Compound; Functional; Remark; ΔE for moving the solute from its most stable bulk Rh site to the segregation site (negative = downhill) [eV]
N diffusion along the Σ9 (114)[1-10] symmetric tilt grain boundary in fcc Rh; r2SCAN meta-GGA; this method missed its lab check; -1.24